DFT results

r2SCAN+U predicts that the NiO9S3(010) surface (space group Cc) (terminated by half a layer of Ni over O) has an occupied surface-state energy referenced to the valence band top of 0.60 eV, an unoccupied surface-state depth (Ec − Ess) of 0.32 eV and a direction-averaged surface stress (tensile positive) of -0.1 N/m.
r²SCAN gives the F5K2PdRb(100) surface (space group P4/mbm) (terminated by K over 2 F) an occupied surface-state energy referenced to the valence band top of 0.16 eV and a direction-averaged surface stress (tensile positive) of 0.1 N/m.
r2SCAN+rVV10 predicts that the AlCl3(110) surface (space group C2/m) (terminated by Cl over Al) has an occupied surface-state energy referenced to the valence band top of 0.59 eV and a direction-averaged surface stress (tensile positive) of 0.0 N/m.
r²SCAN predicts that the melilite-type Be2GeO7Y2(101) surface (terminated by BeO (out of BeO2) over O (out of BeO2) and YO) has an occupied surface-state energy referenced to the valence band top of 1.06 eV, an unoccupied surface-state depth (Ec − Ess) of 0.31 eV and a direction-averaged surface stress (tensile positive) of -0.9 N/m.
r2SCAN+rVV10 gives the cubic Rb2Se(331) surface (terminated by Rb over Se) an occupied surface-state energy referenced to the valence band top of 0.29 eV and a direction-averaged surface stress (tensile positive) of 0.2 N/m.
r²SCAN gives the (312) surface of Ba4SrF10 (space group I4/m) (ending in Ba4SrF10 over Ba4SrF10) an occupied surface-state energy referenced to the valence band top of 0.47 eV and a direction-averaged surface stress (tensile positive) of 0.3 N/m.
r2SCAN+U gives the AsCrO6V(100) surface (space group P42nm) (terminated by 3 O over CrVAs) an occupied surface-state energy referenced to the valence band top of 0.49 eV and a direction-averaged surface stress (tensile positive) of 0.9 N/m.
r²SCAN gives the (110) surface of Lu2CdS4 (space group Fd-3m) (ending in half a plane of Lu over S) an occupied surface-state energy referenced to the valence band top of 0.64 eV and a direction-averaged surface stress (tensile positive) of 0.0 N/m.